DFT (r2SCAN) predicts that NaCr3Se3 in P63/m has an electron density of states mass of 2.8 m_e, an effective density of conduction states at 300 K of 1.2e+20 per cm³, a distance to the next conduction band of its spin of 0.12 eV, a hole mass of 5.5 m_e, a hole density of states mass of 9.1 m_e and an effective density of valence states at 300 K of 6.8e+20 per cm³.